Calculated properties

Within hybrid DFT (HSE06), the H interstitial in α-As$_2$Te$_3$ in C2/m is found to have a transition level above valence band (+1/-1) of 0.40 eV and a transition level below conduction band (+1/-1) of 0.34 eV. Within r2SCAN+rVV10, PtTeBr$_2$ in P$\bar{1}$ is found to have an energy above hull of 3 meV/atom, a cohesive energy of 3.30 eV/atom, a density of 7.47 g/cm³ and a formation energy with spin-orbit coupling of -0.375 eV/atom.